| compound | symmetry | case | theory | remark | result |
|---|---|---|---|---|---|
| MoC | P-6m2 | Ti migration by the vacancy mechanism, on Mo's site, paired with a vacancy of Mo | RPBE on r2SCAN geometries | not checked against measurements; activation energies built on it missed their lab check | migration energy in the (001) plane 2.93 eV; upper limit on the migration energy for diffusion in all three dimensions 3.19 eV; highest saddle-point energy for solute jumps, relative to the most stable solute–vacancy pair 1.70 eV |
| amorphous In-Zn oxide (In:Zn = 1:5) | - | O atom (of those within 4 Å) whose 1s level changes most at an O vacancy (charge +2) | r2SCAN with a full core hole | such values missed their lab check; a learned potential made the glass; some sites aren't minima in HSE06; some sites include a lasting rearrangement of the glass | mean shift of the O K-edge absorption onset for the 3 sites coordinated by 2 In and 2 Zn, relative to the same atom in the defect-free structure -0.14 eV; mean shift of the O K-edge absorption onset for the 11 sites coordinated by 1 In and 3 Zn, relative to the same atom in the defect-free structure -0.35 eV; edge-onset shift of the O K-edge X-ray absorption, same atom with versus without the defect, mean over 9 sites bonded to 4 Zn 0.14 eV; 25-site average of the O K-edge NEXAFS centroid shift with respect to the same atom in the defect-free cell -0.12 eV; minimum signed shift among 25 sites of the O K-edge NEXAFS centroid from that of the same atom in the defect-free cell -0.78 eV; shift in the center of gravity of the O K-edge absorption spectrum relative to the same atom in the defect-free structure, highest value among 25 sites 0.35 eV |
| In-Zn-O in the amorphous phase (In:Zn at. ratio 1:2) | - | Zn atom (bonded to 4 O; 3.86 Å from the defect) at interstitial H (charge -1; as H on metal; nearest metals Zn at 1.6 Å, In at 1.8 Å, Zn at 2.3 Å, Zn at 3.3 Å and In at 3.4 Å) | LAK on r2SCAN geometries | such values missed their lab check; a learned potential made the glass; usually not the lowest form at this charge; the sign means little, as η is near 1 | ⁶⁷Zn NMR quadrupolar coupling parameter C_Q -20.2 MHz |
| interface diffusion of Au along the Cu(111)‖3C-SiC(111) coincidence interface (Si-terminated 3C-SiC) | - | periodic interface cell with 13:9 surface cells, 13.9° between the lattices, SiC strain -1.4% × -1.4% | DFT (PBEsol) | the same calculation in r2SCAN missed its lab check; an idealized interface | segregation energy relative to the most stable site in bulk Cu (negative = favourable) -0.33 eV |
| HfSiO4 | I41/amd | N on O's site next to Si on Hf's site, charge -2, spin 1/2, about C1 symmetry, nucleus: O with 1 Si at 1.60 Å and 1 Hf at 2.01 Å, 2.55 Å from the atom with the most spin | HSE06 hybrid DFT | - | Np↑ − Np↓ in the atom's PAW sphere 0.014 electrons |
| H_i in a-In-Hf-O (In:Hf = 5:1) | - | 155-atom supercell, sample 1 | HSE06 (relaxed in HSE06) + transition-state theory with r2SCAN prefactors | a learned potential made the glass; the activation energy is too high, to judge by measurements on In-Ga-Zn oxides | log₁₀(D / cm² s⁻¹) in charge state +1 at 100 °C -18.5; log₁₀(D / cm² s⁻¹) in charge state +1 at 200 °C -14.9; log₁₀(D / cm² s⁻¹) in charge state +1 at 300 °C -12.6; log₁₀(D / cm² s⁻¹) in charge state +1 at 400 °C -10.9 |
| the reaction HCOOH* → HCO* + OH* on Ru(10-15) precovered with 1.8 acac per nm² | - | 1.69 nm² cell, acac: acetylacetonate | harmonic transition-state theory on optB88-vdW//rev-vdW-DF2 | the same calculation in rev-vdW-DF2 missed its lab check on clean surfaces' barriers | log10 k_fwd (s⁻¹) at 200 °C 9.4; log10 k_fwd (s⁻¹) at 300 °C 10.1; log10 k_fwd (s⁻¹) at 400 °C 10.6; log10 of the reverse rate constant in s⁻¹ at 300 °C, per site at unit coverages 0.3 |
| AlCu3 | #59 | unsupported (010) film with a thickness of 0.39 nm, made, 3-layer slab with symmetric mixed Al/Cu termination, a shorter than b | r2SCAN meta-GGA | - | DOS at EF 0.381 states/(eV atom) |
| the aqueous cleavage of the Si-C bond of Si(CH3)(OH)2-CH3 (a cluster model of a low-k organosilicate) by water | - | 3 further explicit waters, in pure water, dissociative path | LC-ωPBE-D3(BJ)/SMD//B3LYP-D4 | this method missed its lab check | free energy of activation ΔG_act (25 °C, max. rise from reactants or any prior minimum) 203.0 kJ mol⁻¹; log₁₀(k_TST/s⁻¹) per bond (pure H₂O, 25 °C) -22.8 |
| amorphous Hf2Si2O5N2 | - | reaction Si-N + HCl → Si-Cl + H-N of one molecule with one Si-N bond, lowest found in a search over such bonds | PBE0-D3(BJ) on r2SCAN+rVV10 geometries | the same calculation in r2SCAN+rVV10 missed its lab check on reaction energies; a learned potential made the glass; the search is unsure in glasses with a metal | reaction energy relative to the gas-phase molecule and the pristine glass (negative = exothermic) -1.29 eV |
| H-adsorbed rutile SnO2(110), 14.0 H nm⁻², from the bare surface | - | reaction 1/2 H2(g) → H(surface), 1.29 nm² surface cell | HSE06//r2SCAN+rVV10 | not checked against measurements; a rebuilt layer, which a real surface needn't reach; electrons probably enter the slab's conduction band, so it's sensitive to the cell and method; sensitive to the slab's thickness | average reaction energy from zero to this coverage -0.50 eV; interval-averaged reaction energy (coverage from 9.3/nm² to the current coverage) -0.20 eV |
| reaction TiCpCl3* + SiH3* → TiCpCl2* + SiH3Cl* on Si/Ti-terminated C54-TiSi2(131) (axes a < b < c) | - | - | harmonic transition-state theory on optB88-vdW//rev-vdW-DF2 | the same calculation in rev-vdW-DF2 missed its lab check on barriers; a much lower path may exist | log10 of the forward rate coefficient in s⁻¹ per surface site at 200 °C, for unit coverages of the reactants -7.8; log10 of the forward rate coefficient in s⁻¹ per surface site at 300 °C, for unit coverages of the reactants -4.3; log10 of the forward rate coefficient in s⁻¹ per surface site at 400 °C, for unit coverages of the reactants -1.8; log10 of the reverse rate constant in s⁻¹ at 300 °C, per site at unit coverages -7.9 |